When gaseous MoCl4(NHtBu) (name: (tert-butylamido)tetrachloromolybdenum) is calculated with ωB97M-V//ωB97X-D3(BJ) (remark: not checked against measurements), the adiabatic IP is 8.63 eV.

We ran CCSD(T)//ωB97X-D3(BJ) on gaseous AlH2 (name: aluminium dihydride) and found that its adiabatic IP is 7.10 eV.

We ran PBE0-D3(BJ)//ωB97X-D3(BJ) on gaseous AuF2 (name: gold difluoride) (remark: not checked against measurements) and found that its adiabatic IP is 11.91 eV, its vertical electron affinity (VEA) is 3.96 eV and its VDE of the anion is 4.40 eV.

We ran ωB97M-V//ωB97X-D3(BJ) on gaseous (CH3)2CHNNNC(CH3)2 (remark: not checked against measurements) and found that its adiabatic IP is 7.83 eV.